Calculated properties

[r²SCAN + one-dimensional multiphonon theory with HSE06 coupling] β-trisilicon tetranitride, germanium-vacancy pair (Ge_Si–Va_N), on the N site with 3 Si neighbours at a mean 1.73 Å, net spin 0 μB at charge +1 and 1 μB at charge 0, in a metastable form at charge +1 (remark: such values missed their lab check badly, and real capture can be far faster): direct multiphonon hole capture cross-section at room temperature, charge state 0 = 1.2e-17 cm²
[r²SCAN + one-dimensional multiphonon theory with HSE06 coupling] 4H-carborundum, hydrogen-hydrogen pair (Hᵢ–Hᵢ), net spin 1 μB at charge -1 and 0 μB at charge -2 (remark: one charge is never the lowest (negative U); the pair isn't bound at some charges; such values missed their lab check badly, and real capture can be far faster): direct multiphonon-emission cross section for conduction-band electron capture at room temperature, q = -1 = 1.9e-18 cm²
[r²SCAN + one-dimensional multiphonon theory with HSE06 coupling] monoclinic hafnium dioxide (space group P2₁/c, monoclinic), boron at an interstitial site (Bᵢ), net spin 1 μB at charge +2 and 0 μB at charge +1, in a metastable form at charge +2 (remark: one charge is never the lowest (negative U); the host also self-traps holes; such values missed their lab check badly, and real capture can be far faster): direct multiphonon hole capture cross-section at room temperature, charge state +1 = 1.2e-19 cm²
[HSE06 + one-dimensional multiphonon theory] wurtzite gallium(III) nitride, silicon substitutional on nitrogen (Si_N), net spin 2 μB at charge +1 and 1 μB at charge 0 (remark: one charge is never the lowest (negative U); the same atoms are lower as another defect; from an extrapolated curve; such values missed their lab check badly, and real capture can be far faster): direct multiphonon hole capture cross-section at room temperature, charge state 0 = 5.9e-17 cm², direct multiphonon hole capture cross-section at 150 K, charge state 0 = 3.8e-17 cm², direct multiphonon hole capture cross-section at 450 K, charge state 0 = 1.1e-16 cm², hole trapping coefficient at room temperature via direct multiphonon emission, trap charge state 0 prior to capture = 5.9e-10 cm³/s, apparent activation energy Eσ for hole capture at charge 0, from the cross-section near 300 K = 0.03 eV